Calculated properties

Within r2SCAN, Y6Ru5Pd in Immm is found to have an ε_2^inter(0.5 eV) of 60, an ε_2^inter(0.75 eV) of 28, an ε_2^inter(1 eV) of 18, an ε_2^inter(1.25 eV) of 15, an ε_2^inter(1.5 eV) of 15 and an ε_2^inter(2 eV) of 11. Within r2SCAN, Mg4InGa2 in R-3m is found to have an ε_2^inter(0.5 eV) of 29, an ε_2^inter(0.75 eV) of 30, an ε_2^inter(1 eV) of 62, an ε_2^inter(1.25 eV) of 73, an ε_2^inter(1.5 eV) of 78 and an ε_2^inter(2 eV) of 33. Ca3AgAu3 in Imm2 was studied in r2SCAN, where its ε_2^inter(0.5 eV) equals 38, its ε_2^inter(0.75 eV) equals 26, its ε_2^inter(1 eV) equals 26, its ε_2^inter(1.25 eV) equals 18, its ε_2^inter(1.5 eV) equals 19 and its ε_2^inter(2 eV) equals 12. Mg2Ni3Ge2 in R3m was studied in r2SCAN, where its ε_2^inter(3 eV) equals 8.6 and its ε_2^inter(5 eV) equals 6.4. Within r2SCAN, MgPd2 in I4/mmm is found to have an ε_2^inter(0.5 eV) of 11, an ε_2^inter(0.75 eV) of 8.3, an ε_2^inter(1 eV) of 15, an ε_2^inter(1.25 eV) of 15, an ε_2^inter(1.5 eV) of 14 and an ε_2^inter(2 eV) of 12. Ca2Ag12Ga5 in R-3m was studied in r2SCAN, where its ε_2^inter(0.5 eV) equals 99, its ε_2^inter(0.75 eV) equals 119, its ε_2^inter(1 eV) equals 71, its ε_2^inter(1.25 eV) equals 43, its ε_2^inter(1.5 eV) equals 26 and its ε_2^inter(2 eV) equals 13. Ti5N3H2 in R-3m was studied in r2SCAN, where its ε_2^inter(3 eV) equals 9.8 and its ε_2^inter(5 eV) equals 4.8. Sn4AsTe2S in P2/m was studied in r2SCAN+rVV10, where its ε_2^inter(3 eV) equals 17 and its ε_2^inter(5 eV) equals 3.7. Within r2SCAN, PtCu2Au5 in Pbam is found to have an ε_2^inter(3 eV) of 9.4 and an ε_2^inter(5 eV) of 5.0. La2Pd5Zn2 in P4/mmm was studied in r2SCAN, where its ε_2^inter(0.5 eV) equals 47, its ε_2^inter(0.75 eV) equals 31, its ε_2^inter(1 eV) equals 30, its ε_2^inter(1.25 eV) equals 28, its ε_2^inter(1.5 eV) equals 21 and its ε_2^inter(2 eV) equals 13. Within r2SCAN, MnRhSi in P-62m is found to have an ε_2^inter(0.5 eV) of 32, an ε_2^inter(0.75 eV) of 21, an ε_2^inter(1 eV) of 27, an ε_2^inter(1.25 eV) of 25, an ε_2^inter(1.5 eV) of 24 and an ε_2^inter(2 eV) of 16. Zr2TiNbO in P4/mmm was studied in r2SCAN, where its ε_2^inter(0.5 eV) equals 70, its ε_2^inter(0.75 eV) equals 47, its ε_2^inter(1 eV) equals 37, its ε_2^inter(1.25 eV) equals 32, its ε_2^inter(1.5 eV) equals 30 and its ε_2^inter(2 eV) equals 23. Within r2SCAN, Sc6IrZn5 in Cmmm is found to have an ε_2^inter(3 eV) of 11 and an ε_2^inter(5 eV) of 9.7. Within r2SCAN, SrSc2Pt2 in I4/mmm is found to have an ε_2^inter(0.5 eV) of 49, an ε_2^inter(0.75 eV) of 33, an ε_2^inter(1 eV) of 21, an ε_2^inter(1.25 eV) of 16, an ε_2^inter(1.5 eV) of 17 and an ε_2^inter(2 eV) of 15. Within r2SCAN, Sc2GaAs in Cmcm is found to have an ε_2^inter(3 eV) of 10 and an ε_2^inter(5 eV) of 9.0. Within r2SCAN, Sr5Pd3 in I4/mcm is found to have an ε_2^inter(3 eV) of 5.7 and an ε_2^inter(5 eV) of 2.7.